Relaxed structures from a DFT study of W on Si's site at the Si core of the Frank partial of vacancy type in SiC (P63mc)

They can include metastable forms and reference structures, such as a clean host or a free molecule. Learned potentials proposed many of the starting structures, and made any amorphous part.

The defect in the perfect supercell (C384Si383W, charge +1, net moment 1 μB), relaxed in r2SCAN:
768
Lattice="15.992 -20.1532 0 15.992 20.1532 0 0 0 12.3107" pbc="T T T"
C 15.987 -18.217 0.029
Si 17.797 -17.619 0.002
C 17.773 -15.734 0.004
Si 15.991 -15.112 0.007
C 10.66 -13.227 0.001
C 15.992 -13.228 0.003
C 21.324 -13.227 0.001
Si 14.214 -12.594 0.002
Si 19.548 -12.594 0.002
C 8.884 -10.702 0
C 14.215 -10.701 0.001
C 19.546 -10.702 0.001
Si 10.661 -10.077 0
Si 15.992 -10.076 0.001
Si 21.323 -10.077 0.001
C 10.662 -8.189 0
C 15.992 -8.189 0.001
C 21.322 -8.189 0
Si 7.11 -7.56 0
Si 12.439 -7.558 0
Si 17.769 -7.558 0
Si 23.098 -7.559 -0.001
C 7.111 -5.664 0
C 12.44 -5.664 0
C 17.769 -5.664 0
Si 5.337 -5.044 0
Si 10.664 -5.04 0
Si 15.992 -5.039 0
Si 21.32 -5.04 -0.001
C 5.336 -3.153 0.001
C 10.664 -3.151 0
C 15.992 -3.151 0
C 21.321 -3.151 -0.001
Si 8.89 -2.521 0
Si 14.216 -2.52 0
Si 19.543 -2.52 -0.001
C 8.889 -0.625 0.001
C 14.216 -0.625 0
C 19.544 -0.625 -0.001
Si 5.349 0 -0.001
Si 10.667 -0.001 0
Si 15.992 -0.001 0
Si 21.318 -0.001 -0.001
C 5.336 1.888 0.001
C 10.664 1.887 0
C 15.992 1.888 0
C 21.32 1.888 -0.001
Si 7.116 2.521 0.001
Si 12.441 2.519 0
Si 17.768 2.519 -0.001
Si 23.095 2.519 -0.001
Si 28.42 2.524 0
C 7.11 4.414 0.001
C 12.439 4.414 0
C 17.769 4.413 0
C 23.098 4.413 0
C 28.428 4.414 0.003
Si 5.336 5.041 0.001
Si 10.664 5.037 0
Si 15.992 5.037 0
Si 21.32 5.037 0
Si 26.648 5.04 0.001
C 10.662 6.926 0
C 15.992 6.926 0
C 21.322 6.926 0
Si 8.886 7.557 0
Si 14.215 7.556 0
Si 19.545 7.556 0
Si 24.874 7.558 0
C 8.884 9.451 0
C 14.215 9.452 -0.001
C 19.546 9.452 0
Si 10.661 10.074 0
Si 15.992 10.073 -0.001
Si 21.323 10.073 0
C 10.66 11.963 -0.001
C 15.992 11.964 -0.001
C 21.324 11.962 0
Si 12.436 12.591 -0.001
Si 17.769 12.591 0
C 17.769 14.493 0
Si 15.992 15.109 0
W 15.986 20.077 0.016
Si 13.319 -15.106 1.543
Si 18.663 -15.11 1.545
C 13.324 -13.223 1.541
C 18.658 -13.226 1.541
Si 11.547 -12.593 1.54
Si 16.881 -12.593 1.542
C 11.549 -10.7 1.539
C 16.881 -10.701 1.54
C 22.211 -10.701 1.539
Si 7.996 -10.078 1.539
Si 13.326 -10.076 1.54
Si 18.658 -10.077 1.54
C 7.997 -8.19 1.539
C 13.327 -8.189 1.539
C 18.657 -8.189 1.539
C 23.987 -8.189 1.538
Si 9.774 -7.558 1.539
Si 15.104 -7.557 1.539
Si 20.434 -7.558 1.539
Si 25.763 -7.56 1.538
C 9.775 -5.664 1.539
C 15.104 -5.664 1.539
C 20.433 -5.664 1.538
C 25.763 -5.664 1.537
Si 8 -5.041 1.539
Si 13.328 -5.04 1.539
Si 18.656 -5.04 1.538
Si 23.984 -5.041 1.538
C 2.676 -3.154 1.541
C 8 -3.152 1.539
C 13.328 -3.151 1.539
C 18.657 -3.151 1.538
C 23.985 -3.151 1.537
C 29.31 -3.159 1.543
Si 6.227 -2.522 1.54
Si 11.553 -2.52 1.539
Si 16.88 -2.52 1.539
Si 22.206 -2.52 1.538
Si 27.528 -2.525 1.539
C 6.227 -0.626 1.541
C 11.552 -0.625 1.539
C 16.88 -0.625 1.538
C 22.207 -0.625 1.538
C 27.521 -0.627 1.542
Si 8.006 -0.001 1.54
Si 13.329 -0.001 1.539
Si 18.655 -0.001 1.538
Si 23.98 -0.001 1.538
C 2.677 1.893 1.544
C 8 1.888 1.54
C 13.328 1.887 1.539
C 18.656 1.888 1.538
C 23.984 1.887 1.538
C 29.309 1.889 1.543
Si 4.458 2.527 1.543
Si 9.778 2.519 1.539
Si 15.104 2.519 1.539
Si 20.431 2.519 1.538
Si 25.757 2.521 1.539
C 4.447 4.417 1.542
C 9.775 4.414 1.539
C 15.104 4.413 1.539
C 20.433 4.414 1.538
C 25.763 4.414 1.539
Si 8 5.039 1.54
Si 13.328 5.037 1.539
Si 18.656 5.037 1.538
Si 23.984 5.038 1.539
C 7.997 6.926 1.539
C 13.327 6.926 1.539
C 18.657 6.926 1.538
C 23.987 6.926 1.539
Si 6.221 7.558 1.54
Si 11.55 7.556 1.539
Si 16.88 7.556 1.538
Si 22.21 7.557 1.539
C 11.55 9.452 1.538
C 16.881 9.452 1.538
C 22.212 9.451 1.539
Si 7.996 10.075 1.539
Si 13.326 10.073 1.538
Si 18.658 10.073 1.538
C 13.326 11.964 1.538
C 18.658 11.965 1.538
Si 15.103 12.591 1.538
Si 20.437 12.591 1.539
C 15.103 14.493 1.537
C 20.438 14.488 1.539
Si 13.32 15.102 1.54
Si 18.664 15.104 1.541
Si 15.082 -17.608 1.575
C 15.097 -15.726 1.551
C 0.973 -0.644 1.645
Si 2.736 0.012 1.561
Si 29.278 0.008 1.564
Si 16.899 17.6 1.564
Si 15.985 -20.143 3.127
C 15.991 -18.262 3.09
Si 17.774 -17.628 3.085
C 17.768 -15.738 3.081
Si 15.992 -15.106 3.087
C 10.66 -13.226 3.078
C 15.992 -13.223 3.082
C 21.324 -13.226 3.079
Si 14.214 -12.592 3.08
Si 19.548 -12.594 3.08
C 8.884 -10.701 3.078
C 14.215 -10.7 3.079
C 19.546 -10.701 3.079
Si 10.661 -10.077 3.078
Si 15.992 -10.076 3.079
Si 21.323 -10.077 3.078
C 10.662 -8.189 3.078
C 15.992 -8.189 3.078
C 21.322 -8.189 3.078
Si 7.11 -7.56 3.078
Si 12.439 -7.558 3.078
Si 17.769 -7.557 3.078
Si 23.098 -7.559 3.077
C 7.11 -5.664 3.078
C 12.44 -5.664 3.078
C 17.769 -5.664 3.077
C 23.098 -5.664 3.076
Si 5.336 -5.043 3.079
Si 10.664 -5.04 3.078
Si 15.992 -5.039 3.078
Si 21.32 -5.04 3.077
Si 26.648 -5.043 3.077
C 5.338 -3.153 3.079
C 10.664 -3.151 3.078
C 15.992 -3.151 3.077
C 21.32 -3.151 3.077
C 26.648 -3.153 3.077
Si 3.568 -2.522 3.085
Si 8.89 -2.52 3.079
Si 14.216 -2.52 3.078
Si 19.543 -2.52 3.077
Si 24.869 -2.521 3.077
C 3.585 -0.626 3.096
C 8.889 -0.625 3.079
C 14.216 -0.625 3.078
C 19.543 -0.625 3.077
C 24.868 -0.626 3.078
C 30.207 -0.628 3.072
Si 5.357 0.001 3.087
Si 10.667 -0.001 3.078
Si 15.992 -0.001 3.077
Si 21.318 -0.001 3.077
Si 26.636 0.001 3.083
C 5.339 1.889 3.081
C 10.664 1.888 3.078
C 15.992 1.888 3.077
C 21.32 1.888 3.077
C 26.646 1.888 3.079
Si 7.117 2.521 3.08
Si 12.441 2.519 3.078
Si 17.768 2.519 3.077
Si 23.095 2.52 3.077
Si 28.417 2.525 3.085
C 7.111 4.415 3.079
C 12.439 4.413 3.078
C 17.769 4.413 3.077
C 23.098 4.414 3.077
C 28.426 4.416 3.081
Si 5.336 5.041 3.081
Si 10.664 5.037 3.078
Si 15.992 5.037 3.077
Si 21.32 5.037 3.077
Si 26.647 5.041 3.079
C 10.662 6.926 3.078
C 15.992 6.926 3.077
C 21.322 6.926 3.078
Si 8.886 7.557 3.078
Si 14.215 7.556 3.077
Si 19.545 7.556 3.077
Si 24.874 7.558 3.078
C 8.884 9.451 3.078
C 14.215 9.451 3.077
C 19.546 9.452 3.077
Si 10.661 10.073 3.077
Si 15.992 10.073 3.077
Si 21.323 10.074 3.078
C 10.66 11.963 3.077
C 15.992 11.964 3.076
C 21.324 11.964 3.078
Si 12.436 12.59 3.078
Si 17.77 12.591 3.078
C 12.435 14.487 3.078
C 17.77 14.489 3.078
Si 15.992 15.103 3.08
C 15.99 16.998 3.083
Si 14.211 17.626 3.078
Si 15.098 -17.626 4.628
C 15.102 -15.736 4.622
Si 13.323 -15.111 4.62
Si 18.66 -15.113 4.62
C 13.326 -13.226 4.618
C 18.658 -13.227 4.619
Si 11.548 -12.594 4.617
Si 16.882 -12.592 4.62
C 11.55 -10.701 4.617
C 16.881 -10.7 4.618
C 22.211 -10.702 4.617
Si 7.996 -10.078 4.617
Si 13.326 -10.076 4.617
Si 18.658 -10.076 4.618
C 7.997 -8.19 4.617
C 13.327 -8.189 4.617
C 18.657 -8.189 4.617
C 23.987 -8.19 4.616
Si 9.774 -7.558 4.617
Si 15.104 -7.557 4.617
Si 20.434 -7.558 4.616
Si 25.763 -7.56 4.616
C 9.775 -5.664 4.617
C 15.104 -5.664 4.617
C 20.433 -5.664 4.616
C 25.762 -5.665 4.615
Si 8 -5.041 4.617
Si 13.328 -5.04 4.617
Si 18.656 -5.04 4.616
Si 23.984 -5.041 4.615
C 2.668 -3.15 4.617
C 8.001 -3.152 4.617
C 13.328 -3.151 4.617
C 18.656 -3.151 4.616
C 23.984 -3.152 4.615
C 29.316 -3.152 4.614
Si 6.228 -2.521 4.619
Si 11.553 -2.52 4.617
Si 16.88 -2.52 4.616
Si 22.206 -2.52 4.615
Si 27.536 -2.522 4.615
C 0.895 -0.626 4.633
C 6.233 -0.626 4.623
C 11.553 -0.625 4.617
C 16.88 -0.625 4.616
C 22.206 -0.626 4.616
C 27.537 -0.626 4.613
Si 2.677 0.001 4.624
Si 8.008 -0.001 4.62
Si 13.329 -0.001 4.617
Si 18.655 -0.001 4.616
Si 23.979 -0.001 4.616
Si 29.309 0.001 4.619
C 2.668 1.888 4.619
C 8.001 1.888 4.619
C 13.328 1.888 4.617
C 18.656 1.888 4.616
C 23.983 1.888 4.616
C 29.316 1.888 4.617
Si 4.449 2.521 4.619
Si 9.778 2.519 4.618
Si 15.105 2.518 4.616
Si 20.431 2.519 4.616
Si 25.756 2.521 4.617
C 4.444 4.414 4.618
C 9.775 4.414 4.617
C 15.104 4.413 4.616
C 20.433 4.414 4.616
C 25.762 4.414 4.617
Si 8 5.038 4.618
Si 13.328 5.037 4.617
Si 18.656 5.037 4.616
Si 23.984 5.039 4.617
C 7.997 6.926 4.617
C 13.327 6.926 4.616
C 18.657 6.926 4.616
C 23.987 6.926 4.617
Si 6.221 7.558 4.618
Si 11.55 7.556 4.617
Si 16.88 7.556 4.616
Si 22.21 7.557 4.616
C 11.55 9.451 4.616
C 16.881 9.451 4.616
C 22.211 9.451 4.616
Si 7.996 10.075 4.617
Si 13.326 10.072 4.616
Si 18.658 10.073 4.616
C 13.326 11.962 4.616
C 18.658 11.964 4.616
Si 15.102 12.59 4.616
Si 20.436 12.593 4.617
C 15.101 14.487 4.616
C 20.436 14.489 4.617
Si 13.323 15.109 4.616
Si 18.661 15.11 4.617
Si 16.884 17.629 4.622
C 30.206 -0.626 6.15
Si 15.988 -20.151 6.156
C 15.991 -18.265 6.16
Si 17.771 -17.632 6.158
C 17.769 -15.74 6.158
Si 15.993 -15.111 6.159
C 10.66 -13.226 6.156
C 15.992 -13.226 6.158
C 21.323 -13.227 6.157
Si 14.215 -12.593 6.157
Si 19.547 -12.595 6.157
C 8.885 -10.701 6.155
C 14.215 -10.701 6.156
C 19.546 -10.702 6.157
Si 10.661 -10.077 6.156
Si 15.992 -10.076 6.157
Si 21.323 -10.077 6.156
C 10.662 -8.189 6.156
C 15.992 -8.189 6.156
C 21.322 -8.19 6.155
Si 7.109 -7.559 6.155
Si 12.439 -7.558 6.156
Si 17.769 -7.557 6.156
Si 23.098 -7.559 6.155
C 7.11 -5.664 6.155
C 12.44 -5.664 6.156
C 17.769 -5.664 6.155
C 23.097 -5.665 6.154
Si 5.335 -5.042 6.155
Si 10.664 -5.04 6.156
Si 15.992 -5.039 6.155
Si 21.32 -5.04 6.154
Si 26.649 -5.043 6.153
C 5.335 -3.152 6.156
C 10.665 -3.152 6.156
C 15.992 -3.151 6.155
C 21.32 -3.152 6.154
C 26.65 -3.152 6.152
Si 3.561 -2.522 6.156
Si 8.891 -2.521 6.156
Si 14.216 -2.52 6.155
Si 19.543 -2.52 6.154
Si 24.87 -2.521 6.153
C 3.561 -0.626 6.158
C 8.892 -0.626 6.157
C 14.216 -0.625 6.155
C 19.542 -0.625 6.154
C 24.871 -0.625 6.152
Si 5.341 -0.001 6.157
Si 10.668 -0.001 6.156
Si 15.992 -0.001 6.155
Si 21.316 -0.001 6.154
Si 26.644 0 6.152
C 5.334 1.887 6.157
C 10.665 1.887 6.156
C 15.992 1.888 6.155
C 21.319 1.888 6.154
C 26.649 1.888 6.154
Si 7.114 2.52 6.157
Si 12.441 2.519 6.156
Si 17.768 2.519 6.155
Si 23.093 2.52 6.154
Si 28.423 2.522 6.155
C 7.109 4.413 6.156
C 12.44 4.414 6.155
C 17.769 4.414 6.155
C 23.097 4.414 6.155
C 28.428 4.415 6.157
Si 5.334 5.039 6.157
Si 10.664 5.037 6.156
Si 15.992 5.037 6.155
Si 21.32 5.037 6.155
Si 26.649 5.04 6.156
C 10.662 6.926 6.155
C 15.992 6.926 6.155
C 21.322 6.926 6.155
Si 8.886 7.557 6.156
Si 14.215 7.555 6.155
Si 19.545 7.556 6.155
Si 24.875 7.558 6.155
C 8.884 9.451 6.155
C 14.215 9.451 6.155
C 19.546 9.451 6.155
Si 10.661 10.073 6.155
Si 15.992 10.072 6.154
Si 21.323 10.074 6.155
C 10.66 11.963 6.154
C 15.992 11.962 6.154
C 21.324 11.964 6.155
Si 12.436 12.591 6.154
Si 17.77 12.591 6.155
C 12.435 14.488 6.153
C 17.769 14.489 6.154
Si 15.992 15.107 6.154
C 15.99 16.998 6.152
Si 14.213 17.63 6.152
Si 15.098 -17.628 7.692
C 15.102 -15.738 7.698
Si 13.324 -15.111 7.695
Si 18.66 -15.114 7.696
C 13.326 -13.226 7.695
C 18.658 -13.228 7.696
Si 11.548 -12.594 7.695
Si 16.881 -12.594 7.696
C 11.55 -10.701 7.695
C 16.881 -10.702 7.696
C 22.211 -10.702 7.695
Si 7.996 -10.078 7.694
Si 13.326 -10.076 7.695
Si 18.657 -10.077 7.695
C 7.997 -8.19 7.694
C 13.327 -8.189 7.695
C 18.657 -8.19 7.695
C 23.987 -8.19 7.694
Si 9.774 -7.559 7.694
Si 15.104 -7.558 7.695
Si 20.433 -7.558 7.694
Si 25.763 -7.561 7.693
C 9.775 -5.664 7.694
C 15.104 -5.664 7.694
C 20.433 -5.664 7.693
C 25.762 -5.665 7.691
Si 8 -5.041 7.694
Si 13.328 -5.04 7.695
Si 18.656 -5.04 7.694
Si 23.984 -5.041 7.692
C 2.667 -3.153 7.693
C 8.001 -3.152 7.694
C 13.329 -3.151 7.694
C 18.656 -3.151 7.694
C 23.984 -3.152 7.691
C 29.315 -3.153 7.69
Si 6.227 -2.522 7.693
Si 11.553 -2.52 7.695
Si 16.88 -2.52 7.694
Si 22.206 -2.52 7.692
Si 27.535 -2.522 7.69
C 0.892 -0.63 7.679
C 6.228 -0.627 7.693
C 11.553 -0.625 7.695
C 16.88 -0.625 7.694
C 22.205 -0.626 7.691
C 27.535 -0.626 7.689
Si 2.673 -0.002 7.691
Si 8.006 -0.001 7.694
Si 13.33 -0.001 7.695
Si 18.655 -0.001 7.693
Si 23.977 -0.001 7.689
Si 29.308 0 7.682
C 2.667 1.885 7.696
C 8 1.887 7.695
C 13.328 1.887 7.694
C 18.656 1.888 7.694
C 23.983 1.888 7.692
C 29.315 1.888 7.693
Si 4.448 2.52 7.695
Si 9.778 2.519 7.695
Si 15.105 2.519 7.694
Si 20.431 2.519 7.693
Si 25.757 2.522 7.691
C 4.443 4.413 7.696
C 9.774 4.413 7.695
C 15.104 4.414 7.694
C 20.433 4.414 7.694
C 25.762 4.415 7.694
Si 7.999 5.038 7.695
Si 13.328 5.037 7.694
Si 18.656 5.037 7.694
Si 23.984 5.039 7.694
C 7.997 6.926 7.695
C 13.327 6.926 7.694
C 18.657 6.926 7.694
C 23.987 6.926 7.694
Si 6.221 7.558 7.695
Si 11.55 7.556 7.694
Si 16.88 7.556 7.694
Si 22.21 7.557 7.694
C 11.549 9.451 7.694
C 16.881 9.451 7.694
C 22.211 9.451 7.694
Si 7.996 10.075 7.694
Si 13.326 10.072 7.693
Si 18.658 10.073 7.693
C 13.325 11.962 7.692
C 18.658 11.963 7.693
Si 15.102 12.588 7.691
Si 20.436 12.592 7.694
C 15.1 14.483 7.689
C 20.436 14.489 7.694
Si 13.323 15.108 7.69
Si 18.66 15.108 7.693
Si 16.883 17.625 7.686
C 15.993 -18.267 9.235
Si 17.773 -17.632 9.231
C 17.769 -15.741 9.236
Si 15.994 -15.112 9.234
C 10.66 -13.226 9.233
C 15.992 -13.228 9.236
C 21.323 -13.228 9.234
Si 14.214 -12.594 9.234
Si 19.547 -12.594 9.234
C 8.884 -10.701 9.233
C 14.215 -10.702 9.234
C 19.546 -10.702 9.234
Si 10.661 -10.077 9.233
Si 15.992 -10.077 9.234
Si 21.323 -10.077 9.233
C 10.662 -8.189 9.233
C 15.992 -8.19 9.234
C 21.322 -8.19 9.233
Si 7.11 -7.56 9.233
Si 12.439 -7.558 9.233
Si 17.769 -7.558 9.233
Si 23.098 -7.559 9.232
C 7.111 -5.665 9.233
C 12.44 -5.664 9.233
C 17.769 -5.664 9.233
C 23.098 -5.664 9.232
Si 5.336 -5.044 9.232
Si 10.664 -5.04 9.233
Si 15.992 -5.039 9.233
Si 21.32 -5.04 9.232
Si 26.648 -5.044 9.229
C 5.337 -3.154 9.232
C 10.664 -3.152 9.233
C 15.992 -3.151 9.233
C 21.32 -3.151 9.232
C 26.647 -3.154 9.227
Si 3.566 -2.528 9.228
Si 8.89 -2.521 9.233
Si 14.216 -2.52 9.233
Si 19.543 -2.52 9.232
Si 24.868 -2.521 9.229
C 3.571 -0.63 9.225
C 8.889 -0.626 9.233
C 14.216 -0.625 9.233
C 19.543 -0.625 9.232
C 24.863 -0.626 9.226
C 30.202 -0.628 9.222
Si 5.348 -0.001 9.23
Si 10.667 -0.001 9.233
Si 15.992 -0.001 9.233
Si 21.318 -0.001 9.231
Si 26.63 0.001 9.218
Si 31.976 0.005 9.189
C 5.335 1.887 9.233
C 10.664 1.887 9.233
C 15.992 1.888 9.233
C 21.32 1.888 9.232
C 26.647 1.889 9.229
Si 7.115 2.52 9.233
Si 12.441 2.519 9.233
Si 17.768 2.519 9.233
Si 23.095 2.519 9.232
Si 28.419 2.527 9.225
C 7.109 4.413 9.234
C 12.439 4.413 9.233
C 17.769 4.414 9.233
C 23.098 4.414 9.232
C 28.427 4.416 9.233
Si 5.334 5.039 9.233
Si 10.664 5.037 9.233
Si 15.992 5.037 9.233
Si 21.32 5.037 9.232
Si 26.648 5.041 9.232
C 10.662 6.926 9.233
C 15.992 6.926 9.233
C 21.322 6.926 9.233
Si 8.886 7.557 9.233
Si 14.215 7.556 9.233
Si 19.545 7.556 9.233
Si 24.874 7.558 9.233
C 8.884 9.451 9.233
C 14.215 9.451 9.232
C 19.546 9.452 9.233
Si 10.661 10.073 9.232
Si 15.992 10.073 9.232
Si 21.323 10.073 9.232
C 10.66 11.963 9.232
C 15.992 11.964 9.232
C 21.324 11.962 9.232
Si 12.436 12.59 9.23
Si 17.77 12.589 9.231
C 12.435 14.486 9.229
C 17.77 14.486 9.232
Si 15.99 15.098 9.225
C 15.987 16.986 9.219
Si 14.21 17.625 9.225
C 0.939 -0.685 10.673
Si 29.263 0.01 10.725
Si 16.902 17.584 10.735
Si 15.09 -17.625 10.756
C 15.102 -15.739 10.776
Si 13.32 -15.112 10.773
Si 18.662 -15.111 10.772
C 13.326 -13.227 10.773
C 18.658 -13.227 10.774
Si 11.548 -12.594 10.772
Si 16.881 -12.594 10.774
C 11.55 -10.701 10.772
C 16.88 -10.702 10.773
C 22.211 -10.702 10.772
Si 7.996 -10.078 10.772
Si 13.326 -10.077 10.773
Si 18.657 -10.077 10.773
C 7.997 -8.19 10.772
C 13.327 -8.189 10.772
C 18.657 -8.19 10.772
C 23.987 -8.19 10.771
Si 9.775 -7.559 10.772
Si 15.104 -7.558 10.772
Si 20.434 -7.558 10.772
Si 25.763 -7.56 10.771
C 9.775 -5.664 10.772
C 15.104 -5.664 10.772
C 20.433 -5.664 10.771
C 25.763 -5.664 10.77
Si 8 -5.041 10.772
Si 13.328 -5.04 10.772
Si 18.656 -5.04 10.771
Si 23.984 -5.041 10.77
C 2.681 -3.167 10.769
C 8 -3.152 10.772
C 13.328 -3.151 10.772
C 18.657 -3.151 10.771
C 23.985 -3.151 10.769
C 29.308 -3.159 10.761
Si 6.227 -2.522 10.771
Si 11.553 -2.52 10.772
Si 16.88 -2.52 10.772
Si 22.206 -2.52 10.77
Si 27.526 -2.524 10.764
C 6.227 -0.626 10.771
C 11.552 -0.625 10.772
C 16.88 -0.625 10.772
C 22.206 -0.625 10.77
C 27.509 -0.627 10.754
Si 2.708 0.004 10.757
Si 8.006 -0.001 10.772
Si 13.329 -0.001 10.772
Si 18.655 -0.001 10.771
Si 23.979 -0.001 10.768
C 2.668 1.885 10.771
C 8 1.887 10.772
C 13.328 1.887 10.772
C 18.656 1.888 10.771
C 23.984 1.887 10.77
C 29.311 1.892 10.767
Si 4.454 2.522 10.772
Si 9.778 2.519 10.772
Si 15.105 2.518 10.772
Si 20.432 2.519 10.771
Si 25.758 2.521 10.769
C 4.444 4.413 10.774
C 9.774 4.413 10.772
C 15.104 4.413 10.772
C 20.433 4.413 10.771
C 25.763 4.414 10.772
Si 7.999 5.038 10.772
Si 13.328 5.037 10.772
Si 18.656 5.037 10.771
Si 23.984 5.038 10.771
C 7.997 6.926 10.772
C 13.327 6.926 10.772
C 18.657 6.926 10.772
C 23.987 6.926 10.772
Si 6.221 7.558 10.773
Si 11.55 7.556 10.772
Si 16.88 7.556 10.771
Si 22.21 7.557 10.772
C 11.55 9.452 10.771
C 16.881 9.452 10.771
C 22.211 9.451 10.772
Si 7.996 10.075 10.772
Si 13.326 10.073 10.771
Si 18.658 10.073 10.772
C 13.326 11.964 10.771
C 18.658 11.964 10.772
Si 15.103 12.591 10.771
Si 20.438 12.589 10.771
C 15.102 14.493 10.771
C 20.44 14.484 10.772
Si 13.319 15.102 10.766
Si 18.667 15.098 10.769
C 23.098 -5.664 12.309
Si 26.648 -5.043 12.309
C 26.649 -3.151 12.308
Si 3.564 -2.527 12.309
Si 24.868 -2.521 12.309
C 30.077 -0.658 12.283
C 3.564 -0.628 12.309
C 24.868 -0.626 12.309
Si 26.637 0 12.305
C 26.649 1.887 12.309
C 12.436 14.488 12.309
C 15.991 17.034 12.308
Si 14.177 17.595 12.307
